Calculated properties

[DFT-PBE] BiIn2 (P-6m2, #187), (11-20) surface plane, 5.4 Å thin film: D(E) averaged from about 0.2 eV below to about 0.2 eV above EF = 0.448 states/eV per atom
[DFT-PBE] PtTiSi2, film, in (010) orientation,, roughly 9 angstroms thick, using the ordered phase's crystallographic axes, outermost silicon atoms replaced by germanium: D(E) averaged from about 0.2 eV below to about 0.2 eV above EF = 0.610 states/eV per atom
[DFT-PBE] WMoN2 (P3m1), (11-20) surface, 8.8 Å film: D(E) averaged from about 0.2 eV below to about 0.2 eV above EF = 0.576 states/eV per atom
[r²SCAN+D4] Al, film, in (111) orientation,, film thickness ~12 Å (remark: doubtful: the k-mesh, or the interpolation on it, may be too coarse): D(E) averaged from about 0.2 eV below to about 0.2 eV above EF = 0.475 states/eV per atom
[DFT (LDA)] AlFe (Pm-3m, #221), (110) surface plane, 6.0 Å thin film: D(E) averaged from about 0.2 eV below to about 0.2 eV above EF = 1.296 states/eV per atom, spin polarisation in the vicinity of the Fermi level = -62.48 %, max. atomic spin moment ms = 1.483 Bohr magnetons
[DFT (LDA)] SnTaS4 (P2/m, #10), 2D sheet, N = 3 layers: D(E) averaged from about 0.2 eV below to about 0.2 eV above EF = 0.401 states/eV per atom
[DFT-PBEsol] IrPtSi2 (P21/m): D(E) averaged from about 0.2 eV below to about 0.2 eV above EF = 0.132 states/eV per atom
[optB88-vdW] Cu2BaAs2, film, in (101) orientation,, roughly 8 angstroms thick, using the ordered phase's crystallographic axes, outermost arsenic atoms replaced by bismuth: D(E) averaged from about 0.2 eV below to about 0.2 eV above EF = 0.599 states/eV per atom
[DFT (LDA)] epsilon-InAu3, (100) surface plane, 4.7 Å thin film: D(E) averaged from about 0.2 eV below to about 0.2 eV above EF = 0.360 states/eV per atom
[RPBE] Zr2CN (P4/mmm, #123), (110) surface plane, 9.3 Å thin film: D(E) averaged from about 0.2 eV below to about 0.2 eV above EF = 0.205 states/eV per atom
[DFT-PBE] WSiC2 (P63mc), (11-20) surface, 7.7 Å film: D(E) averaged from about 0.2 eV below to about 0.2 eV above EF = 0.297 states/eV per atom
[DFT (r2SCAN)] CoCuAl (I4mm), (110) surface, 8.0 Å film: D(E) averaged from about 0.2 eV below to about 0.2 eV above EF = 0.616 states/eV per atom
[DFT-PBE] LuNi2B2C (I4/mmm), (100) surface, 5.2 Å film: D(E) averaged from about 0.2 eV below to about 0.2 eV above EF = 0.551 states/eV per atom
[DFT-PBEsol] CoFeSi4 (R-3m, #166), (11-20) surface plane, 5.7 Å thin film (remark: doubtful): D(E) averaged from about 0.2 eV below to about 0.2 eV above EF = 0.544 states/eV per atom
[DFT (r2SCAN)] HfTi2CN2 (I4/mmm, #139), (110) surface plane, 8.9 Å thin film: D(E) averaged from about 0.2 eV below to about 0.2 eV above EF = 0.297 states/eV per atom
[DFT (LDA)] CaGaAl2As (P3m1), (11-20) surface, 6.3 Å film: D(E) averaged from about 0.2 eV below to about 0.2 eV above EF = 0.419 states/eV per atom
[PBE+SOC] rock-salt LaS (Fm-3m), (001) surface, 11.6 Å film: D(E) averaged from about 0.2 eV below to about 0.2 eV above EF = 0.577 states/eV per atom
[DFT-PBE] Ti2CN (P4/mmm, #123): D(E) averaged from about 0.2 eV below to about 0.2 eV above EF = 0.309 states/eV per atom, average Fermi velocity = 6.086 10⁵ m/s
[DFT (LDA)] IrRu (P4/mmm, #123), (110) surface plane, 7.6 Å thin film: D(E) averaged from about 0.2 eV below to about 0.2 eV above EF = 1.147 states/eV per atom
[DFT-PBEsol] NaAu2CdGe2 (Imm2), (100) surface, 8.6 Å film (remark: doubtful): D(E) averaged from about 0.2 eV below to about 0.2 eV above EF = 0.265 states/eV per atom
[DFT-PBEsol] Au, film, in (111) orientation,, roughly 7 Å in thickness, outermost Au sites occupied by Ag: D(E) averaged from about 0.2 eV below to about 0.2 eV above EF = 0.315 states/eV per atom
[DFT-PBEsol] EuS (Fm-3m, #225), (110) surface plane, 12.1 Å thin film: D(E) averaged from about 0.2 eV below to about 0.2 eV above EF = 1.573 states/eV per atom, spin polarisation in the vicinity of the Fermi level = 92.44 %, max. atomic spin moment ms = 6.641 Bohr magnetons
[DFT-PBE] NiPtFe2 (Pmmm, #47), (110) surface plane, 8.6 Å thin film: D(E) averaged from about 0.2 eV below to about 0.2 eV above EF = 0.887 states/eV per atom, spin polarisation in the vicinity of the Fermi level = -59.21 %, max. atomic spin moment ms = 2.970 Bohr magnetons
[DFT-PBEsol] SnCu3 (P63/mmc, #194), (0001) surface plane, 8.5 Å thin film: D(E) averaged from about 0.2 eV below to about 0.2 eV above EF = 0.284 states/eV per atom